formula, space group, system, functional, remark, result
the reaction Al(CH3)2ClF* + TiF3* → Ti(CH3)F3* + Al(CH3)ClF* on Al-terminated γ-TiAl(110), -, -, rev-vdW-DF2, "the saddle is only one stage's, and another may be higher; the barrier may be too low, as DFT didn't follow the whole path; DFT didn't follow the whole path", "Al–C distance in the transition state, breaking bond 2.87 angstrom; r(C···Ti) of the newly forming bond in the transition structure 2.27 angstrom; imaginary frequency of the transition state (magnitude, rigid slab) 46 cm-1; net atomic Bader charges summed over the adsorbate in the transition state -2.18 e; zero-point vibrational energy correction to the forward reaction barrier -0.01 eV"
H interstitial near SiO2 on polar-face 4H-SiC, -, "1.2 Å into the amorphous SiO2 from interface 1, the Si face, (0001), of 4H-SiC against SiO2, bonded to 1 C at charge +2, bonded to 1 Si at charge -1", DFT-r2SCAN, one site in one model; includes a wider rearrangement of the stack; the same calculation in HSE06 missed its lab check, 0/-1 trap level above the valence band edge of 4H-SiC 2.34 eV
InGaZnO4 with an amorphous structure, -, "Zn atom (bonded to 5 O; 2.90 Å from the defect) at interstitial H (charge +1; as a hydroxyl; nearest metals Zn at 2.3 Å, Zn at 2.6 Å, Zn at 2.6 Å, Zn at 2.7 Å and Ga at 2.8 Å)", LAK on r²SCAN geometries, "such values missed their lab check; a learned potential made the glass; the sign means little, as η is near 1", C_Q (e²qQ/h) of ⁶⁷Zn -17.2 MHz
gas-phase ion-pair formation e⁻ + TiCl(OMe)3 → TiCl(OMe)2⁺ + OCH3⁻ + e⁻, -, -, PBE0-D3(BJ)//ωB97X-D3(BJ), not checked against measurements, thermodynamic threshold (T = 0 K) 9.81 eV
amorphous In-Ga oxide (In:Ga = 1:5), -, "O atom (bonded to 1 In and 3 Ga; 2.81 Å from the defect) at an O vacancy (charge 0; the missing O was bonded to 3 Ga; nearest metals Ga at 1.5 Å, Ga at 1.6 Å, Ga at 2.3 Å, In at 3.1 Å and Ga at 3.4 Å)", DFT-r2SCAN, not checked against measurements; a learned potential made the glass; with the core hole its sign may differ, "initial-state O 1s core-level shift (CLS) from the mean O binding energy in the defect-free film 0.23 eV; O 1s binding energy shift in the initial-state approximation, relative to the same atom without the defect 0.04 eV"
t-phase ZrO2 (P42/nmc) doped with 12.5% Gd (cation-site basis) and 6.25% F (anion-site basis), -, "stress-free, one quasi-random Zr28Gd4O60F4 cell", r²SCAN+rVV10, not checked against measurements, shortest edge length of the pseudo-cubic unit cell 5.140 angstrom; second-longest pseudocubic lattice parameter 5.141 angstrom; longest pseudocubic lattice constant 5.232 angstrom
amorphous Si3N4 with 4.3 NH2 and 4.3 NH per nm² versus amorphous SiO2 with 4.1 OH per nm², -, "initial uptake of HfCl4 after the inhibitor acetic acid (100 Pa; a layer with a one-molecule gap in each cell wherever it stays), precursor at 10 Pa", transition-state theory on HSE06-D3(BJ)//r²SCAN+rVV10 (no better than guessing on published processes), "r2SCAN+rVV10 missed its lab check on sticking probabilities; first steps on ideal surfaces, not a film's selectivity; one patch of a glass that a learned potential made; the slab has a lower form; this approach missed its lab check on selectivity; uptake on Si3N4 may be too high; uptake on SiO2 may be too low", log10 of the Si3N4/SiO2 uptake rate ratio at 150 °C 0.1; log10 of the Si3N4/SiO2 uptake rate ratio at 250 °C 0.4
adsorbate-free cubic-phase TaN(100) with structural distortion, -, "C atom (bonded to 3 H and Al) of intact adsorbed AlMe3, coverage 0.65 per nm²", RPBE ΔSCF on r²SCAN+rVV10 geometries, "its lab check passed, but had no case like this; the thin slab distorts; the surface is metastable, as it has a lower form; the slab is probably too thin, so it may be 0.4 eV off", "binding energy of the C 1s photoemission line (zero at the Fermi level, calibrated using one measured line) 284.26 eV"
isolated neutral Te–Xe atom pair, -, "lowest electronic state found, classical scattering by the repulsive part of the potential, by centre-of-mass energy", scalar-relativistic r²SCAN, not checked against measurements, transport cross-section σtr at E = 100 eV 6.34 Å²; transport cross-section σtr at E = 300 eV 3.94 Å²; transport cross-section σtr at E = 1000 eV 2.18 Å²; transport cross-section σtr at E = 3000 eV 1.15 Å²
wurtzite zinc oxide, -, "Zn-site K, M_tot = 1 μ_B at q = 0, M_tot = 0 μ_B at q = -1", DD-r²SCAN, "such barriers missed their lab check, and real ones can be far lower", "classical activation energy for electron capture at charge 0, from the CC diagram 0.42 eV"
gaseous sulfuryl chloride (SO2Cl2), -, "S atom (bonded to 2 O and 2 Cl), isolated molecule", PBEsol ΔSCF on r²SCAN+rVV10 geometries, -, "S 2p3/2 ionization potential (IP, relative to vacuum, aligned to one experimental line) 175.60 eV; S 2p3/2 binding energy shift relative to S bonded to 2 H in gas-phase H2S 5.40 eV"
tetragonal Ga8CoY2, "P4/mmm, tetragonal", r2SCAN structure, HSE06 + Boltzmann transport with a constant mean free path, the same calculation in r2SCAN missed its lab check; so anisotropic that a polycrystal's value can lie far from the mean, ordinary low-field Hall coefficient RH for B ∥ a at 295 K (negative for electrons) -3.27 ×10⁻¹⁰ m³/C; normal Hall coefficient at 295 K in a weak magnetic field parallel to c (negative for n-type conduction) -2.96 ×10⁻¹⁰ m³/C; direction-averaged ordinary low-field Hall coefficient RH at 295 K (negative for electrons) -3.17 ×10⁻¹⁰ m³/C
adsorbed RuO4 on Ru(0001) with preadsorbed Si at 11.8 atoms/nm², -, 1.02 nm² cell, rev-vdW-DF2, this method missed its lab check on clean surfaces; it may split as it lands; the layer has a lower arrangement that the search missed, binding energy to the surface (negative if bound) -8.64 eV
diamond cubic Si, "Fd-3m, cubic", "substitutional Y atom (YSi), charge -1, Y relaxed off the site, no free-carrier scattering, 1e20 defects/cm³", PBEsol (partly with r²SCAN force constants) + T-matrix and Boltzmann transport, "the same calculation in r2SCAN missed its lab check on dopants that give free carriers; from a small supercell, whose images affect the defect strongly; rough, as it relaxed to another structure than r2SCAN's; that move may be an artifact of one k-point; rough, as its distortion may be an artifact of one k-point", LTC at 300 K with the defect modelled solely by its mass difference ΔM 77.2 W/m-K; lattice thermal conductivity at 300 K with defect scattering from force-constant changes only 45.5 W/m-K
amorphous phase of In-Ga-Zn-O with 2:1:2 cation stoichiometry, -, "In atom (neighbours O at 2.16, 2.16, 2.16 and 2.19 Å; H at 1.96 and 2.18 Å; nearest metal Zn at 3.04 Å; 1.96 Å from the defect) at an O vacancy holding two H (charge +1; as two H on metals; the missing O was bonded to 3 In and 1 Zn; nearest metals In at 2.0 Å, Zn at 2.1 Å, In at 2.3 Å, In at 2.5 Å and Zn at 3.6 Å)", DFT-r2SCAN, a learned potential made the glass; the structure isn't a minimum in HSE06; this form is never the stable one in HSE06, s-channel spin population in the atom's projector augmented-wave sphere -0.008 electrons; np↑ − np↓ within the atomic PAW sphere -0.003 electrons; d spin density integrated over the atom's PAW sphere 0.009 electrons
tetragonal Hf5Si4, "P41212, tetragonal", -, rev-vdW-DF2, -, "phonon cutoff frequency ν_max, excluding LO–TO splitting 401 cm-1; zero-point energy 0.039 eV/atom; molar vibrational entropy at 298 K (per mole of formula units) 271.2 J/(mol K)"
gas-phase reaction [Al(NHMe)3]2 → 2 Al(NHMe)3, -, -, ωB97M(2)//PBE0-D3(BJ), not checked against measurements, enthalpy change of dissociation at 298 K 219.6 kJ mol⁻¹
gaseous AlCl2(NMe3), -, name: dichloro(trimethylamine)aluminium, ωB97X-D3(BJ), -, central atom–ligand distance d(Al–Cl) 2.149 angstrom; distance between Al and N 2.046 angstrom; ∠Cl–Al–Cl 112 deg; bond angle ∠(Cl–Al–N) 100 deg
GaAs(110) slab with 0.7 HF per nm² adsorbed on its originally bare surface, -, 1.35 nm² cell, RPBE//r²SCAN+rVV10, r2SCAN+rVV10 missed its lab check on level shifts, "modification-induced vacuum level shift, measured against the potential deep inside the slab 0.21 eV"
amorphous-phase HfO2, -, "one H2O molecule, at one cell's lowest site, centred 2.1 Å from the nearest atom of the undisturbed glass, closest contact H to O 1.33 Å", rev-vdW-DF2 on r²SCAN+rVV10 geometries, "not checked against measurements; a learned potential made the glass; for the intact gas, which may also react with the glass", "solution energy E_sol (gas-phase reference, negative = bound) -0.14 eV"
3C-SiC, "F-43m, cubic", "Rh atom occupying a C lattice site (RhC), charge +1, no free-carrier scattering, 1e20 defects/cm³", PBEsol (partly with r²SCAN force constants) + T-matrix and Boltzmann transport, "the same calculation in r2SCAN missed its lab check on dopants that give free carriers; the defect's scattering is probably a little low; may not be converged in the phonon mesh; from a small supercell, whose images affect the defect strongly", "lattice thermal conductivity suppression (1 − κL/κL,0) at 300 K 60 %; increase in thermal resistivity at 300 K 3.2 m K/kW"
orthorhombic Co5B16, "Pmma, orthorhombic", -, rev-vdW-DF2, -, "phonon cutoff frequency ν_max, excluding LO–TO splitting 1066 cm-1; zero-point energy 0.099 eV/atom; molar vibrational entropy at 298 K (per mole of formula units) 233.2 J/(mol K)"
Y-doped wurtzite AlN with Y on 33.3% of cation sites, -, "(0001) film at -3% biaxial strain, one quasi-random Al32Y16N48 cell", DFT-r2SCAN, the same calculation in r2SCAN+rVV10 missed its lab check, "electronic dielectric constant in the basal plane 5.18; ε∞,∥ 5.25"
gas-phase reaction HCl + Si(O)(OSiH3)2 → SiCl(OH)(OSiH3)2, -, "second reactant: a molecular model of a silanone, which is an Si=O; surface modeled: silica", r²SCAN-D4//ωB97X-D3(BJ), not checked against measurements, enthalpy change of the reaction at 298 K -283.4 kJ mol⁻¹